Computed values

We ran PBEsol on the band of the C-H stretch of CH2 bonded to C and N (the lower in wavenumber of 2 such; one mode per cell) at the reacting site after the step O-H* + Hf(NEtMe)4 → O-Hf(NEtMe)3* + HNEtMe on Si(100)-(2×1) surface made up of H–Si–Si–OH dimers with all OH groups on one side of the row (1.2 nm² cell) (remark: not checked against measurements; the product may have lower forms) and found that its IR intensity per cell with the field normal to the surface is 11 km/mol.
When the band of the rock of CH3 bonded to Si (the higher in wavenumber of 2 such; 2 modes per cell) at the reacting site after the step O-H* + SiMe2(NMe2)2 → O-SiMe2(NMe2)* + HNMe2 on α-cristobalite SiO2(101) with 4.9 single silanols per nm² (1.6 nm² cell) is calculated with rev-vdW-DF2 (remark: not checked against measurements; the product may have lower forms), the IR intensity per cell with the field normal to the surface is 19 km/mol.